crystal & symmetry & functional & remark & result \\
\hline
TlGaSSe & R3m & rev-vdW-DF2 & doubtful: it includes the strain energy of another functional's geometry & formation energy -0.35 eV/atom \\
Cd2HgMg2S5 & R3m & r²SCAN & - & lowest optical phonon at the zone centre (negative if imaginary) 24.60 cm⁻¹ \\
Ag$_{4}$Al$_{4}$S$_{5}$O$_{3}$ & P1 & HSE & - & density 4.220 g/cm³; mean distance to the nearest neighbour 2.099 Å; lattice constant a 5.770 Å; lattice constant b 6.605 Å; lattice constant c 7.724 Å; mean distance from O to its 2 nearest neighbours 1.745 Å \\
K$_{2}$ThSnS$_{4}$ & P2/m & MGGAC & - & calculated band gap 1.73 eV \\